Calculated properties

At the GGA-PBEsol level, Ba2RuCdO6 (space group Fm-3m) (on the lattice of Ba2RuZnO6) shows an electronic density of states near the Fermi level (within about 0.2 eV) of 0.511 states/eV per atom, a spin polarisation near the Fermi level of 90.86 % and a highest spin magnetic moment among all atomic sites of 1.023 μB.
According to r²SCAN, Ru2CoPtNi2 (space group P4mm) has an electronic density of states near the Fermi level (within about 0.2 eV) of 1.129 states/eV per atom, a spin polarisation near the Fermi level of -8.36 % and a highest spin magnetic moment among all atomic sites of 1.998 μB.
At the GGA-PBEsol level, gallium monoxide (GaO) (space group Imm2) shows a cell volume per atom of 15.3 Å^3/atom.
At the GGA-PBEsol level, U2OsC2 (space group I4/mmm) (+1.2% biaxial strain in the (001) plane) (remark: without LO-TO splitting) shows a highest optical phonon frequency at Γ of 651 cm^-1.
At the GGA-PBEsol level, Cs2MoI3Br3 (space group P-3m1) (-1% biaxial strain in the (0001) plane) shows a cell volume per atom of 36.2 Å^3/atom.
At the PET-OMat-S (machine-learned potential) level, L12 PtNi3 (+1.2% shear strain between [110] and [001]) shows a strain energy per atom of 0.640 meV per atom and a tangential stress of 1.414 GPa.
At the r²SCAN level, AgSnGe2Te4 (space group P2/m) shows a length of lattice vector a of 7.354 angstrom, a cell parameter along the b axis of 4.237 angstrom, a c of 7.388 angstrom, a ρ_calc of 6.739 g/cm^3, an average nearest-neighbor distance ⟨d_NN⟩ of 2.974 angstrom and a β (conventional cell) of 109.2 degrees.
According to r²SCAN, PtAu4Ag4 (space group I4/mmm) has an electronic density of states near the Fermi level (within about 0.2 eV) of 0.266 states/eV per atom.
At the HSE06+BSE level, HgAlBSnO6 (space group R3) shows a n_BSE(589 nm) of 2.080.
At the vdW-DF level, Ge3SiC6 (space group R3m) shows a calculated energy band gap of 0.00 eV.
At the GGA-PBEsol level, Hf2VIn (space group P4/mmm) (remark: doubtful: two programs disagree under PBEsol) shows an imaginary refractive index (589 nm) of 2.662.
According to r²SCAN, Mg3Hg2ZnTe6 (space group Cm) (on the lattice of Cd3Hg2ZnTe6) has a hole effective mass (harmonic mean over directions) of 0.270 mₑ.
According to HSE, Y6Rh2Al5ZnGe4 (space group Amm2) has a ΔH_f of -1.01 eV/atom.
At the GGA-PBEsol level, Fe6Mn3PdNi2 (space group P4/mmm) (remark: doubtful) shows an electronic density of states near the Fermi level (within about 0.4 eV) of 1.101 states/eV per atom, a spin polarisation near the Fermi level of -2.80 %, a modulus of rigidity (Hill average) of 119.5 GPa, an E_Hill of 298.1 GPa, an elastic constant C11 of 426.8 GPa and an elastic constant C12 of 26.62 GPa.
At the PET-OMat-S+D3(BJ) (machine-learned potential) level, HfSn2PtSe8 (space group P2/m) shows a cell volume per atom of 24.3 Å^3/atom.
According to HSE, Pd5Sn2 (space group P4/mmm) has a bulk elastic modulus of 148 GPa.